Sn3TiS4Se4 in Pm, bismuth incorporated on the tin sublattice (site 3 of 3), 1 in 6 by r2SCAN+D3(BJ) → substitution energy E_sub 1.3 eV
Pt2Zn4AlSi in P-6m2, (11-20) surface, 6.3 Å film by BLYP → computed band gap Eg 0.0 eV
ZnMgS2 in P-4m2 by HISS → computed largest gap near EF 4.351 eV, computed E_gap (HOMO-LUMO) 4.351 eV
ScSb in P63/mmc, neutral native antimony interstitial, 32-atom cell by DFT-HSE06 → average DOS within approximately ±0.4 eV of the Fermi level 0.214 states/eV per atom
BaZnOS in Pca21, neutral S vacancy, 32-atom cell by DFT-HSE06 → computed largest gap near EF 2.200 eV, computed E_gap (HOMO-LUMO) 2.200 eV; vs lab value: undoped BaZnOS (orthorhombic): band gap = 3.9 eV
ZrScS in P4/nmm, (100) surface, 9.0 Å film by SG4 → electron work function 3.2 eV
L12 Cu3Au in Pm-3m, silver incorporated on the copper sublattice, 1 in 24 by PBEsol+D3(BJ) → average DOS within approximately ±0.4 eV of the Fermi level 0.297 states/eV per atom
CdHg2STe2 in Cmc21, (100) surface, 13.3 Å film by Stillinger-Weber (force field) → surface energy per unit area 0.4 J/m²